net reaction MoCl4(gas) + 2 HCHO(gas) → Mo(solid) + 2 CO(gas) + 4 HCl(gas) / RPBE//rev-vdW-DF2 (remark: this method missed its lab check, putting depositions too far uphill) / electronic reaction energy ΔEr: 1.39 eV / reaction free energy at 200 °C with each gas at 1 bar: -0.71 eV / reaction free energy at 300 °C with each gas at 1 bar: -1.09 eV / reaction free energy at 400 °C with each gas at 1 bar: -1.46 eV